tetragonal Cd2HgZnS4 (P-4m2) was studied in GGA-PBEsol (remark: doubtful), where its static dielectric constant ε0 equals 13.
AuBiOS (Cmme) was studied in GGA-PBEsol, where its elastic-constant Debye temperature TD equals 210.5 K.
Within evGW0@r²SCAN, triclinic ScAl4Sb2P3 (P1) is found to have a calculated VBM–CBM gap of 1.9 eV.
Within r2SCAN meta-GGA, monoclinic Ba2MgIn3 (Cm) is found to have a volume per atom of 33 Å3/atom.
trigonal YTlGeI6 (P312) was studied in GGA-PBEsol, where its calculated Eg (direct) equals 2.740 eV.
Within HISS+SOC, rhombohedral Mg4RhPd2Au (R-3m) (uniaxial strain ∥ [0001]: -2%) is found to have a density of states within about 0.2 eV of the Fermi energy of 0.350 states/eV per atom, an energy difference ΔE with respect to the unstrained lattice of 3.587 meV per atom and a longitudinal stress in uniaxial tension (+) or compression (−) of -3.527 GPa.
chalcopyrite CuBSe2 (uniaxial strain ∥ [110]: -3%) was studied in MS-PBEl, where its calculated Eg (direct) equals 1.799 eV.
orthorhombic PbSi4C (Imm2) (uniaxial strain ∥ [010]: -3.6%) was studied in PET-OMat-S (machine-learned potential), where its volume per atom equals 19 Å3/atom.
orthorhombic Ta4Pd3Pt3 (Cmmm) was studied in HSE06 hybrid DFT, where its density of states within about 0.4 eV of the Fermi energy equals 0.521 states/eV per atom, its polycrystalline shear modulus in the Voigt-Reuss-Hill approximation equals 92.67 GPa, its Young's modulus (Voigt–Reuss–Hill average) equals 244.7 GPa, its highest zone-center phonon frequency of the computed cell equals 203.2 cm⁻¹, its Poisson's ratio (Hill) equals 0.320 and its polycrystalline longitudinal elastic wave velocity vl equals 4.537 km/s.
Within GFN1-xTB (tight binding), tetragonal Si3C2Ge (I-4m2) (+1.5% isotropic strain within the (100) plane) is found to have a calculated VBM–CBM gap of 0.0 eV.
tetragonal Sr3Sc2O5S (P4/mmm) (+2.25% isotropic strain within the (001) plane) was studied in r2SCAN meta-GGA, where its strain perpendicular to the (001) plane equals -1.882 %.
rhombohedral Ca2PtGaO6 (R-3) (pressurized to 8 GPa) was studied in GGA-PBEsol, where its density of states within about 0.2 eV of the Fermi energy equals 0.485 states/eV per atom.